According to B2GP-PLYP-D3(BJ)//ωB97X-D3(BJ), the CI3 + I channel of gas-phase CI4 dissociation (remark: not checked against measurements) has a bond dissociation energy at 0 K of 1.67 eV.
At the r²SCAN-D4//ωB97X-D3(BJ) level, the gas-phase dissociation OMCTS → C7H21O4Si4 (SMILES C[Si]1O[Si](C)(C)O[Si](C)(C)O[Si](C)(C)O1) + CH3 (parent molecule: octamethylcyclotetrasiloxane) (remark: not checked against measurements) shows a bond dissociation energy at 0 K of 3.78 eV.